At the HSE06 hybrid DFT level, a rhodium atom occupying a silicon lattice site in 3C-silicon carbide (No. 216) (in the q = +1 charge state) (remark: from a small supercell, whose images affect the defect strongly) shows a Rh–C distance to the 4 nearest C neighbors of 1.96 Å and a Rh–C stretching force constant for the 4 nearest C neighbors of 10.4 eV/Å².